First-principles data

Compound  Symmetry  Case  Functional  Remark  Result
Sn0.104Ge0.896Se  Pnma  randomly mixed alloy  r2SCAN+rVV10  -  volume per atom 24 Å³/atom
CaGaO(BO3)  Ccc2  thulium at the calcium position (TmCa), in the growth regime where the defect forms most readily  r2SCAN with HSE06 band edges  -  formation energy E_f of the defect with charge +1 for a Fermi level at the top of the valence band -3.16 eV; formation energy E_f of the defect with charge -1 for a Fermi level at the top of the valence band 7.55 eV
(100) NiSbS surface  P2_13  terminated by SbS over Ni  DFT (r2SCAN)  -  surface energy 0.5 J m-2
AgScP2Se6  P-31c  scandium monovacancy (VSc)  r2SCAN+rVV10 with HSE06 band edges  further charges may be stable  number of unpaired spins in charge state 0 3; number of unpaired spins in charge state -1 2; number of unpaired spins in charge state -2 1; number of unpaired spins in charge state -3 0.00
MgHg3Se4  P-43m  (100) surface, ending in half a plane of Hg over 2 Se, from the bulk band edges  hybrid DFT (HSE06)  -  valence band maximum below the vacuum level 5.9 eV
InGaZnO4  P2/m  pair made of an oxygen monovacancy and a hydrogen interstitial defect (V_{O}–H_{i}), compositionally ordered alloy  hybrid DFT (HSE06)  v_O–H_i(+3) may not be converged; shallow levels aren't counted  q_max (most positive stable charge) 3 e
Au2(Se2O5)(SeO3)2  C2/c  Sm replacing Au, 4c (0.25, 0.25, 0)  r2SCAN with HSE06 band edges  -  zero-phonon energy for electron capture at a centre of charge +1 2.36 eV; relaxation energy for electron capture in charge state +1 0.72 eV; mean phonon energy of the q → q − 1 electron-capture transition with q = +1 57 meV; HR factor S, lower limit (e⁻ capture, charge state +1) 12.7; classical NMP barrier (e⁻ capture, initial charge state +1) 0.93 eV; photoluminescence peak energy for radiative recombination of a conduction-band electron with the defect in charge state +1 1.64 eV
SmAuGe  P63mc  (10-12) surface, ending in half a plane of Au over Ge and 2 Sm  DFT (r2SCAN)  -  E_vac − E_F 3.4 eV